Simulation summary

Formula & Space group & Case & Functional & Volume [Å³ per atom] \\
\hline
CMoSi2WY2 & No. 8 & [001] axis strained uniaxially by +1% & DFT (r2SCAN) & 17.7 \\